First-principles data

compound & space group & functional & remark & lowest optical phonon at the zone centre (negative if imaginary) [cm⁻¹] \\
\hline
LaPd6Te2 & I4mm & PET-MAD-S 1.6 (machine-learned potential) & - & 38.57 \\
monoclinic PbIn2HgCl4 & C2/m, #12 & DFT (PBEsol) & doubtful: it relaxed to a cell whose proportions differ from the given one's by over 8% & 18.70 \\
Ba2AuCu & Amm2 & PET-OMat-S (machine-learned potential) & - & 58.72 \\
trigonal In6N3PAs2 & P31m, #157 & SevenNet-l3i5 (machine-learned potential) & - & 52.82 \\
tetragonal sodium tetraiodoaluminate (NaAlI4) & I-4, #82 & DFT (PBEsol) & - & 18.19 \\
Ba3Al4 & Immm & DFT (PBEsol) & - & 40.16 \\
Zr2GaN & R3m & DFT (PBEsol) & - & 110.0 \\
rhombohedral PtSrO3 & R-3, #148 & SevenNet-0 (machine-learned potential) & - & 101.6 \\
orthorhombic SnAgNi2 & Ama2, #40 & PET-OMat-S (machine-learned potential) & - & 39.98 \\
orthorhombic W6V5Ta & Immm, #71 & DFT (PBEsol) & - & 119.5 \\
RaAg2SiSe4 & I222 & DFT (PBEsol) & - & 26.85 \\
rhombohedral Sn4AuPd2 & R-3m, #166 & DFT (PBEsol) & - & 48.91 \\
MgYSn2 & I4/mmm & DFT (PBEsol) & - & 103.5 \\
trigonal Al4Cu2Ni3Pt & P3m1, #156 & EAM (force field) & - & 36.00 \\
orthorhombic Au2RbAsS4 & I222, #23 & PET-OMAD-S+D3(BJ) (machine-learned potential) & doubtful: it relaxed to a cell whose proportions differ from the given one's by over 8% & 19.86 \\
trigonal Pd2LaMgGe2 & P-3m1, #164 & DFT (PBEsol) & - & 49.83 \\
tetragonal Ir5MoTi4 & P4/mmm, #123 & DFT (PBEsol) & - & 42.94 \\
rhombohedral InSb2Se & R3m, #160 & rVV10 & - & 43.13 \\
orthorhombic GaIn4As2Sb3 & Imm2, #44 & PET-OMat-S (machine-learned potential) & - & 32.71 \\
tetragonal Ag5Pd4 & I4/mmm, #139 & EAM (force field) & - & 93.02 \\
RuPdGeSi & Pmn21 & DFT (PBEsol) & - & 93.13 \\
tetragonal NiRhLaP2 & P4/nmm, #129 & DFT (PBEsol) & - & 107.2 \\
V5Co8 & R-3m & PET-OMat-S (machine-learned potential) & - & 61.84 \\
tetragonal In5Hf4Mg & P4/mmm, #123 & DFT (PBEsol) & - & 21.47 \\
orthorhombic GaRh5Y6 & Immm, #71 & MACE-MPA-0 (machine-learned potential) & - & 60.99 \\
monoclinic AlV8Ge2 & C2/m, #12 & DFT (PBEsol) & - & 141.4 \\
trigonal Bi2Sn2Cu3Au & P3m1, #156 & PET-OMat-S (machine-learned potential) & - & 44.99 \\
monoclinic Co2Sc2Si & C2/c, #15 & DFT (PBEsol) & - & 125.7 \\
tetragonal Ni2RhRu & I-4m2, #119 & PET-OMat-S (machine-learned potential) & - & 179.1 \\
SrCa2Ga2 & I4/mmm & DFT (PBEsol) & - & 72.53 \\
hexagonal Co3Mn & P-6m2, #187 & r2SCAN meta-GGA & doubtful & 44.66 \\
tetragonal AlCa2Sr & P4/mmm, #123 & SevenNet-0 (machine-learned potential) & - & 55.39 \\